DFT results

Electrons in the conduction band of In2Se2S [C2/m] was studied in HSE06+SOC, where its (PF/τ)_max (300 K) equals 6.1 ×10¹⁰ W/(m K² s), its (PF/τ)_max (600 K) equals 17 ×10¹⁰ W/(m K² s) and its (PF/τ)_max (900 K) equals 32 ×10¹⁰ W/(m K² s).
Within HSE06+SOC, holes in kieserite (MgSO4·H2O) (remark: The holes are so heavy that they may hop rather than move in bands, which the calculation assumes) is found to have a (PF/τ)_max (300 K) of 8.6 ×10¹⁰ W/(m K² s), a (PF/τ)_max (600 K) of 14 ×10¹⁰ W/(m K² s) and a (PF/τ)_max (900 K) of 17 ×10¹⁰ W/(m K² s).
Within r²SCAN+SOC, holes in La2ScSbO7 [Imma] is found to have a (PF/τ)_max (300 K) of 7.3 ×10¹⁰ W/(m K² s), a (PF/τ)_max (600 K) of 15 ×10¹⁰ W/(m K² s) and a (PF/τ)_max (900 K) of 19 ×10¹⁰ W/(m K² s).
Electrons in the conduction band of stillwellite-type calcium borophosphate was studied in HSE06+SOC, where its (PF/τ)_max (300 K) equals 3.0 ×10¹⁰ W/(m K² s), its (PF/τ)_max (600 K) equals 8.1 ×10¹⁰ W/(m K² s) and its (PF/τ)_max (900 K) equals 14 ×10¹⁰ W/(m K² s).
Within HSE06+SOC, electrons in the conduction band of CdC4N2H4Cl2 [C2/m] is found to have a (PF/τ)_max (300 K) of 5.1 ×10¹⁰ W/(m K² s), a (PF/τ)_max (600 K) of 10 ×10¹⁰ W/(m K² s) and a (PF/τ)_max (900 K) of 12 ×10¹⁰ W/(m K² s).
Holes in ordered Ga1.5Al0.5O3 [P-1] was studied in r²SCAN+SOC, where its (PF/τ)_max (300 K) equals 18 ×10¹⁰ W/(m K² s), its (PF/τ)_max (600 K) equals 26 ×10¹⁰ W/(m K² s) and its (PF/τ)_max (900 K) equals 28 ×10¹⁰ W/(m K² s).
Electrons in SrTe2 [I4/mcm] was studied in HSE06+SOC, where its (PF/τ)_max (300 K) equals 45 ×10¹⁰ W/(m K² s), its (PF/τ)_max (600 K) equals 120 ×10¹⁰ W/(m K² s) and its (PF/τ)_max (900 K) equals 160 ×10¹⁰ W/(m K² s).
Within HSE06+SOC, holes in Li5GaS4 [P21/m] is found to have a (PF/τ)_max (300 K) of 6.1 ×10¹⁰ W/(m K² s), a (PF/τ)_max (600 K) of 15 ×10¹⁰ W/(m K² s) and a (PF/τ)_max (900 K) of 28 ×10¹⁰ W/(m K² s).
Within r²SCAN+SOC, electrons in the conduction band of YScGe2O7 [C2] is found to have a (PF/τ)_max (300 K) of 2.9 ×10¹⁰ W/(m K² s), a (PF/τ)_max (600 K) of 7.7 ×10¹⁰ W/(m K² s) and a (PF/τ)_max (900 K) of 13 ×10¹⁰ W/(m K² s).
Within HSE06+SOC, electrons in the conduction band of Zn2PtO4 [P4322] is found to have a (PF/τ)_max (300 K) of 10 ×10¹⁰ W/(m K² s), a (PF/τ)_max (600 K) of 24 ×10¹⁰ W/(m K² s) and a (PF/τ)_max (900 K) of 34 ×10¹⁰ W/(m K² s).
Holes in Ba2Mg2Sb3 [C2/m] was studied in HSE06+SOC, where its (PF/τ)_max (300 K) equals 7.1 ×10¹⁰ W/(m K² s), its (PF/τ)_max (600 K) equals 12 ×10¹⁰ W/(m K² s) and its (PF/τ)_max (900 K) equals 16 ×10¹⁰ W/(m K² s).
Electrons in the conduction band of Cu2GaAlO4 [P-3m1] was studied in r²SCAN+SOC, where its (PF/τ)_max (300 K) equals 3.2 ×10¹⁰ W/(m K² s), its (PF/τ)_max (600 K) equals 8.6 ×10¹⁰ W/(m K² s) and its (PF/τ)_max (900 K) equals 14 ×10¹⁰ W/(m K² s).
Within HSE06+SOC, electrons in the conduction band of GaOF [P41212] is found to have a (PF/τ)_max (300 K) of 2.6 ×10¹⁰ W/(m K² s), a (PF/τ)_max (600 K) of 7.1 ×10¹⁰ W/(m K² s) and a (PF/τ)_max (900 K) of 13 ×10¹⁰ W/(m K² s).
Holes in beta-erbium disilicate was studied in DFT-HSE06, where its (PF/τ)_max (300 K) equals 13 ×10¹⁰ W/(m K² s), its (PF/τ)_max (600 K) equals 24 ×10¹⁰ W/(m K² s) and its (PF/τ)_max (900 K) equals 27 ×10¹⁰ W/(m K² s).
Holes in CuPSe4 [C2/c] was studied in r²SCAN+SOC (remark: The undoped crystal's own electrons and holes change the coefficient by 10 μV/K or more up to 10¹⁸ per cm³ at 600 K and up to 10²⁰ at 900 K, and the second set's often at heavier doping and lower temperature too. Those values, of which some even have their sign reversed, hang on the gap, and on giving electrons and holes the same relaxation time. r2SCAN usually makes a gap too narrow. HSE06 gives these bands a gap of 1.24 eV), where its (PF/τ)_max (300 K) equals 14 ×10¹⁰ W/(m K² s), its (PF/τ)_max (600 K) equals 21 ×10¹⁰ W/(m K² s) and its (PF/τ)_max (900 K) equals 25 ×10¹⁰ W/(m K² s).
Electrons in the conduction band of CdCN2 (cadmium cyanamide) [R-3m] was studied in r²SCAN+SOC, where its (PF/τ)_max (300 K) equals 13 ×10¹⁰ W/(m K² s), its (PF/τ)_max (600 K) equals 39 ×10¹⁰ W/(m K² s) and its (PF/τ)_max (900 K) equals 71 ×10¹⁰ W/(m K² s).